DFT results

Within rev-vdW-DF2, P(CH3)3* dissociating to P(CH3)2* + CH3* on Al/Cu-terminated η2 CuAl(001) in the b < c < a axis convention is found to have a r(C···P) of the scissile bond in the transition structure of 2.41 Å, a transition-state imaginary-mode wavenumber with immobile slab atoms, sign dropped of 348 1/cm, a transition-state net Bader charge of the adsorbate of -0.75 e and a ZPE correction to E_a,fwd of -0.11 eV.